Computed values

* amorphous gallium zinc oxide with an atomic Ga:Zn ratio of 5:1, Ga atom (neighbours O at 1.90, 1.91, 1.95, 1.96 and 1.98 Å; nearest metal Ga at 2.81 Å; 2.91 Å from the defect) at an O vacancy holding one H (charge 0; as H on metal; the missing O was bonded to 3 Ga; nearest metals Ga at 1.5 Å, Ga at 2.9 Å, Ga at 3.1 Å, Ga at 3.2 Å and Ga at 3.3 Å): HSE06 on r2SCAN geometries (remark: not checked against measurements; a learned potential made the glass; this method's Ga and In couplings were 30 to 70% too small in two measured radicals; the isotropic part lacks core polarization; this form is never the stable one in HSE06) Ga-69 isotropic HFCC 85.0 MHz, smallest-magnitude principal value of the ⁶⁹Ga hyperfine tensor 82.0 MHz, intermediate-magnitude ⁶⁹Ga A-tensor principal component 82.0 MHz, largest-magnitude principal value of the ⁶⁹Ga hyperfine tensor 93.0 MHz
* amorphous indium gallium oxide with an atomic In:Ga ratio of 1:5, Ga atom (neighbours O at 1.85, 1.87, 1.88 and 1.88 Å; nearest metal Ga at 2.98 Å; 5.17 Å from the defect) at an O vacancy with one H 2.8 Å away (charge 0; as H on metal; the missing O was bonded to 1 In and 2 Ga; the metals nearest to the vacant site are Ga at 2.1 Å, In at 2.2 Å, Ga at 2.6 Å, In at 2.8 Å and Ga at 3.2 Å): HSE06 on r2SCAN geometries (remark: not checked against measurements; a learned potential made the glass; this method's Ga and In couplings were 30 to 70% too small in two measured radicals; the isotropic part lacks core polarization; this form is never the stable one in HSE06) Ga-69 isotropic HFCC 53.9 MHz, smallest-magnitude principal value of the ⁶⁹Ga hyperfine tensor 52.0 MHz, intermediate-magnitude ⁶⁹Ga A-tensor principal component 52.4 MHz, largest-magnitude principal value of the ⁶⁹Ga hyperfine tensor 57.2 MHz